We ran v2-sregTM on W₂NiIr₃Co₂ [Pm] and found that its density of states within about 0.4 eV of the Fermi level is 0.759 states/eV per atom.
When a Cl-on-C substitution (ClC) (site 1 of 2) in Zr₄NiC₃ [P6₃/mmc] (sublattice concentration 1/18) is calculated with PBEsol, the density of states within about 0.4 eV of the Fermi level is 0.363 states/eV per atom.
We ran HISS on Ta3Nb13 [Amm2] and found that its density of states within about 0.4 eV of the Fermi level is 1.125 states/eV per atom.
When a Ba-on-Ca substitution (BaCa) in CaSc₂In₃ [P4/mmm] (sublattice concentration 1/4) is calculated with HSE12s, the density of states within about 0.4 eV of the Fermi level is 0.541 states/eV per atom.